beta-silicon nitride (P6_3/m, hexagonal), carbon substitutional on nitrogen complexed with a carbon substitutional on nitrogen by HSE => metastable acceptor level (-/0) above Ev 3.95 eV, metastable acceptor level (-/0) below Ec 1.82 eV, metastable double acceptor level (2-/-) above Ev 2.84 eV, metastable double acceptor level (2-/-) below Ec 2.94 eV
monoclinic HfO2 (P21/c), Al on Hf's site next to Lu on Hf's site by HSE => metastable double acceptor level (2-/-) above Ev 1.23 eV, metastable double acceptor level (2-/-) below Ec 4.46 eV
ordered Hf0.5Zr0.5O2 (Pc, monoclinic), oxygen self-interstitial, chemically ordered alloy by PBE0 (remark: the host may rearrange around O_i(+2)) => metastable double donor level (+/2+) above Ev 1.47 eV
monoclinic zirconium dioxide (P2_1/c, monoclinic), lanthanum substitutional on zirconium complexed with a lanthanum substitutional on zirconium by HSE => metastable double acceptor level (2-/-) above Ev 0.92 eV, metastable double acceptor level (2-/-) below Ec 4.29 eV